Calculated properties

At the r²SCAN on HSE06 geometries level, the point defect Cr_Al in α-Al₂O₃ (charge -1, spin 2, about C1 symmetry, nucleus: O with 3 Al at 1.80 to 1.92 Å and 1 Cr at 2.20 Å, 2.2 Å from the atom with the most spin) (remark: in a test radical the isotropic part was over 25% off the all-electron value) shows an isotropic ¹⁷O hyperfine coupling a of -14.2 MHz and an axial ¹⁷O hyperfine coupling b (A∥ = a + 2b) of -1.59 MHz.
According to HSE06 hybrid DFT, the point defect Co_Zr in monoclinic ZrO₂ (P2₁/c, monoclinic) (charge +1, spin 2, about C1 symmetry, nucleus: O with 1 Co at 1.94 Å and 3 Zr at 2.23 to 2.35 Å, 1.94 Å from the atom with the most spin) (remark: a lower, rearranged state exists; the ground state is unsure) has an isotropic ¹⁷O hyperfine coupling a of -3.77 MHz, an axial ¹⁷O hyperfine coupling b (A∥ = a + 2b) of 1.82 MHz, a quadrupole coupling eQVzz/h of ¹⁷O of -4.78 MHz, a field-gradient asymmetry η of 0.18, a net spin on the atom (in its Voronoi cell) of 0.017 electrons and a net s spin on the atom (in its PAW sphere) of 0.002 electrons.